We ran r2SCAN meta-GGA on HgPt4S5 (C2/c) and found that its high-frequency dielectric constant is 11.83.
We ran r2SCAN meta-GGA on Cs2TeSe2 (Immm) and found that its high-frequency dielectric constant is 6.64, its min ω_opt(Γ) is -43 cm⁻¹ and its highest Γ-point phonon frequency including LO–TO splitting is 179 cm⁻¹.
When CuGa3P2S2 (P-4m2) is calculated with r2SCAN meta-GGA, the high-frequency dielectric constant is 8.49.
We ran r2SCAN meta-GGA on HgIn2O4 (Fd-3m) and found that its high-frequency dielectric constant is 5.58, its min ω_opt(Γ) is 76 cm⁻¹, its highest Γ-point phonon frequency including LO–TO splitting is 585 cm⁻¹ and its average frequency of the IR-active modes is 118 cm⁻¹.
We ran r2SCAN meta-GGA on Sm3SbO7 (Amm2) and found that its high-frequency dielectric constant is 4.07, its min ω_opt(Γ) is 64 cm⁻¹, its highest Γ-point phonon frequency including LO–TO splitting is 789 cm⁻¹ and its average frequency of the IR-active modes is 119 cm⁻¹.
We ran HSE06 hybrid DFT on full-Heusler Na2TlSb and found that its high-frequency dielectric constant is 26.69, its min ω_opt(Γ) is 24 cm⁻¹ and its highest Γ-point phonon frequency including LO–TO splitting is 159 cm⁻¹.
When Sn2TaF9 (P-3m1) is calculated with HSE06 hybrid DFT, the high-frequency dielectric constant is 2.35, the min ω_opt(Γ) is -46 cm⁻¹ and the highest Γ-point phonon frequency including LO–TO splitting is 695 cm⁻¹.
When BiScN2 (R-3m) is calculated with r2SCAN meta-GGA, the high-frequency dielectric constant is 12.14.
We ran r2SCAN meta-GGA on LaZnGeI (P-3m1) and found that its high-frequency dielectric constant is 10.57.
When normal spinel magnesium indium sulfide is calculated with r2SCAN meta-GGA, the high-frequency dielectric constant is 5.61.
When K2TaNbO6 (Pm) is calculated with r2SCAN meta-GGA, the high-frequency dielectric constant is 4.90, the min ω_opt(Γ) is 89 cm⁻¹, the highest Γ-point phonon frequency including LO–TO splitting is 882 cm⁻¹, the lowest polar phonon frequency is 89 cm⁻¹ and the Δn(0) is 2.45.
When PrYO3 (Pnma) is calculated with r2SCAN meta-GGA, the high-frequency dielectric constant is 4.22, the min ω_opt(Γ) is 70 cm⁻¹, the highest Γ-point phonon frequency including LO–TO splitting is 623 cm⁻¹ and the average frequency of the IR-active modes is 114 cm⁻¹.
In the lab, CuBr (zincblende, F-43m) shows an electronic permittivity of 4.08. When NaCl-type copper(I) bromide is calculated with r2SCAN meta-GGA, the high-frequency dielectric constant is 6.98.
When KTlCl2 (Fm-3m) is calculated with r2SCAN meta-GGA, the high-frequency dielectric constant is 3.62.
When Pb2ThS4 (I-42d) is calculated with r2SCAN meta-GGA, the high-frequency dielectric constant is 10.54.
When RbCdScTe3 (R-3m) is calculated with r2SCAN meta-GGA, the high-frequency dielectric constant is 6.87, the frequency of the lowest-lying optical mode is 19 cm⁻¹, the highest Γ-point phonon frequency including LO–TO splitting is 231 cm⁻¹, the refractive index for light polarised along the slowest principal axis is 2.73 and the largest principal Born effective charge of Sc is 4.60 e.